Calculated properties

With hybrid DFT (HSE06), we obtain for ordered Cd0.5Mg0.25Zn0.25S0.5Se0.5 (Pm, no. 6) (remark: doubtful: it includes the strain energy of another functional's geometry) a formation energy referenced to the Pm phases of CdZnSSe and CdMgSSe of -10.37 meV per atom.